DFT results

Task: estimate the r2SCAN result for rhombohedral Al16La15O48 [R32].
Answer: formation energy -3.49 eV per atom

Task: estimate the r²SCAN+rVV10 result for ZrSiSe [Pnma].
Answer: formation energy -1.05 eV per atom

Q: What does r2SCAN give for tetragonal Zr21Sc15B4C36 [P4mm]?
A: The formation energy is -0.79 eV per atom.

Task: estimate the r2SCAN result for tetragonal PbAl5Mn4 [P4/nmm].
Answer: formation energy -0.22 eV per atom

Q: What does r2SCAN give for orthorhombic Sc2As [Ccce]?
A: The formation energy is -0.98 eV per atom.

Q: What does r²SCAN+rVV10 give for K2PbHgTe4 [I-42m]?
A: The formation energy is -0.62 eV per atom.

Task: estimate the r2SCAN result for pyrochlore V2Lu2O7.
Answer: formation energy -3.21 eV per atom

Q: What does r2SCAN give for tetragonal BeNiNb4Ta4Si2 [P4]?
A: The formation energy is -0.41 eV per atom.

Task: estimate the r²SCAN+rVV10 result for Cu6Te3S [P222].
Answer: formation energy -0.05 eV per atom

Task: estimate the r2SCAN result for rhombohedral Ru4PbTl3O14 [R-3m].
Answer: formation energy -1.08 eV per atom

Q: What does r²SCAN+rVV10 give for Ba4AgAsSe2 [P4/mmm]?
A: The formation energy is -1.52 eV per atom.

Q: What does HSE06 give for rhombohedral Cr2AlFeO6 [R3]?
A: The formation energy is -2.38 eV per atom.

Task: estimate the r2SCAN result for orthorhombic Ti3C [Immm].
Answer: formation energy -0.48 eV per atom

Task: estimate the r²SCAN+rVV10 result for CuSc2InS4 [P2/m].
Answer: formation energy -1.51 eV per atom

Task: estimate the r2SCAN result for hexagonal AlAg5 [P-62m].
Answer: formation energy -0.03 eV per atom

Q: What does r²SCAN+rVV10 give for trigonal Al2GaAs3 [P3m1]?
A: The formation energy is -0.55 eV per atom.

Task: estimate the r²SCANh result for tetragonal Ba4As2Te [I-42d].
Answer: formation energy -1.64 eV per atom

Task: estimate the r2SCAN result for Zr3P [P42/n].
Answer: formation energy -0.94 eV per atom

Q: What does r2SCAN give for triclinic RuPt15AsS15 [P1]?
A: The formation energy is -0.44 eV per atom.

In experiments on Bi2O3 (monoclinic, P21/c), the formation enthalpy is -574 kJ/mol (298 K).
Task: estimate the r2SCAN result for orthorhombic Bi2O3 [Cmcm] (spin-restricted).
Answer: formation energy -1.25 eV per atom

Q: What does HSE06 give for rhombohedral CrAlO3 [R32]?
A: The formation energy is -2.73 eV per atom.

Task: estimate the r²SCANh result for triclinic GaBe8Zn3Te12 [P1].
Answer: formation energy -0.47 eV per atom

Q: What does r²SCAN+rVV10 give for triclinic Ir4Si3As2Te3 [P1]?
A: The formation energy is -0.52 eV per atom.

Q: What does r²SCAN+rVV10 give for tetragonal SnGa4Sb2Se [I-42m]?
A: The formation energy is -0.23 eV per atom.